Computed values

Compound  Space group  Method  Average QTAIM charge of Cs [e]  Average QTAIM charge of Po [e]  Average QTAIM charge of Se [e]
Cs10Po4Se  I4/m, no. 87  r²SCAN+rVV10  0.73  -1.44  -1.50